Computed values

When Cu2Be2GeO5 [R-3m] is calculated with r²SCAN, the mean atomic volume is 11.0 A^3/atom.
When AgSiTe2 [No. 2] is calculated with r2SCAN+rVV10, the mean atomic volume is 29.6 A^3/atom.